{"formula": "cubic AsB", "case": "Bi-for-B substitution, charge +2, atom: As with 3 B at 2.05 Å and 1 Bi at 2.51 Å, 2.5 Å from the defect", "xc": "HSE06 ΔSCF on r2SCAN geometries", "remark": "such values missed their lab check; one k-point can split like atoms by about 0.3 eV", "As 3d binding energy shift with respect to the pristine bulk [eV]": 1.22}
{"formula": "reaction Al(C2H5)3(g) + 1/3 [CuCl]3(g) → Cu(s) + Al(C2H5)2Cl(g) + 1/2 C2H4(g) + 1/2 C2H6(g)", "xc": "ωB97M-V with measured sublimation enthalpies", "remark": "this method missed its lab check", "ΔH_298K for the reaction [eV]": -1.20}
{"formula": "Ca2Pt2Cd", "sg": "Immm", "xc": "r2SCAN with spin–orbit coupling", "remark": "not checked against measurements", "G/A (ballistic) across (001) [×10¹⁵ S/m²]": 0.338, "G/A (ballistic) across (100) [×10¹⁵ S/m²]": 0.534, "G/A (ballistic) across (010) [×10¹⁵ S/m²]": 0.476, "G/A (ballistic) across (110) [×10¹⁵ S/m²]": 0.522, "G/A (ballistic) across (101) [×10¹⁵ S/m²]": 0.531, "G/A (ballistic) across (011) [×10¹⁵ S/m²]": 0.446}
{"formula": "alpha-Al₂O₃", "case": "Sn-for-Al substitution, μ_tot(q = +1) = 0 μB, μ_tot(q = 0) = 1 μB", "xc": "DFT-r2SCAN", "remark": "one charge is never the lowest (negative U); such energies were too low in their lab check", "Eem for electron capture at q = +1 (vertical, if radiative) [eV]": 0.32, "Franck-Condon photoionization energy for electron release from charge 0 [eV]": 3.77, "vertical photoluminescence energy for hole capture at charge 0 [eV]": 3.38, "vertical photoionisation energy for hole release from charge state +1 [eV]": 6.83}